Simulation summary

r2SCAN+D4 predicts that rhombohedral Y4Ir2NCl (R-3m, No. 166) (nonmagnetic calculation) has a formation enthalpy of -1.14 eV per atom.

r2SCAN+rVV10 predicts that orthorhombic Ho2GaTe (Cmcm, No. 63) (remark: 4f moments left out) has a total magnetic moment per atom of 0.00 Bohr magnetons per atom.

DFT-r2SCAN predicts that V16PSe15 (Cm) has a density ρ of 5.80 g cm⁻³, a decomposition energy ΔEd (compound minus competing phases) of 22 meV atom⁻¹ and an E_coh of 4.65 eV per atom.

DFT-r2SCAN predicts that YScO2 (R-3m) has a surface energy of the most stable facet and termination of 0.91 J m-2 and an electron work function for the energetically most favorable surface orientation and termination of 2.34 eV.

DFT-r2SCAN gives the orthorhombic PbMg40Zn7N32(101) surface (Imm2, No. 44) (remark: may be polar) a surface energy σ of 1.36 J m-2.

DFT-r2SCAN gives monoclinic Pd6Au3Te (P21/m, No. 11) a density ρ of 13.66 g cm⁻³, a decomposition energy ΔEd (compound minus competing phases) of 3 meV atom⁻¹, an E_coh of 3.89 eV per atom and a Fermi-level density of states of 0.40 per eV per atom.

DFT-r2SCAN predicts that the (012) surface of Fe13Ge2 (P-1) has a workfunction of 4.34 eV.

DFT (LDA) gives the hexagonal Sc3GaN2(20-21) surface (P63/mmc, No. 194) a surface energy σ of 1.68 J m-2.

DFT-r2SCAN predicts that the orthorhombic YVB4(041) surface (Pbam, No. 55) has a surface energy σ of 2.53 J m-2.

derived from HSE06, and from the study of doping limits (r2SCAN, against HSE06's band edges) predicts that orthorhombic Cu2SiSeS2 (Cmc21, No. 36) has a Fermi energy range ΔEF between the two doping limits of 1.62 eV.

DFT-r2SCAN gives Tb2Zn2Ga3 (Cmcm) a formation enthalpy of -0.63 eV per atom.

DFT-r2SCAN predicts that the neutral In vacancy (VIn) in hexagonal Hf2InN (P63/mmc, No. 194) has a ΔM_tot per vacancy of 0.00 μ_B.